| formula | system | theory | remark | result |
|---|---|---|---|---|
| slab model of the orthorhombic Pca21 Hf$_{0.5}$Zr$_{0.5}$O$_{2}$ (011) surface (free-standing, 8 cation layers) | polar axis c, Hf and Zr in alternate planes, with 2 × (OH⁻ added on the positive face and H⁺ added on the negative face) per 37 Å² cell | r²SCAN+rVV10 | not checked against measurements; includes the effect of the field from its faces' net charge; the bare film is only metastable; it may have no barrier to the lower form; only metastable | ΔE per surface charge pair added by H$_{2}$O uptake, vs. the bare slab (negative if favorable) -1.962 eV |
| freestanding ZrO$_{2}$ membrane with (110) faces and 8 cation layers, derived from the tetragonal P42/nmc polymorph | indexed on a 3.6 × 3.6 × 5.2 Å cell, with 2 × (O replaced by 2 F) on each face per 26 Å² cell | PBEsol on r²SCAN+rVV10 geometries | not checked against measurements; the bare film is only metastable; it may have no barrier to the lower form; only metastable | substitution energy per O replaced with 2 F, relative to the clean slab, with HF as reactant and H$_{2}$O as by-product (negative if exothermic) -2.465 eV |
| slab model of the orthorhombic Pca21 HfO$_{2}$ (011) surface (free-standing, 8 cation layers) | polar axis c, 1×2 cell, with 3 × (OH⁻ added on the positive face and H⁺ added on the negative face) per 74 Å² cell | LDA on r²SCAN+rVV10 geometries | not checked against measurements; includes the effect of the field from its faces' net charge; the bare film is only metastable; it may have no barrier to the lower form; only metastable | ΔE per surface charge pair added by H$_{2}$O uptake, vs. the bare slab (negative if favorable) -2.730 eV |